First-principles data

Cs2LiP (space group P63/mmc) by HSE06 → calculated band gap 0.89 eV
SrGaBO4 (space group Cc) by HSE06 → calculated band gap 5.69 eV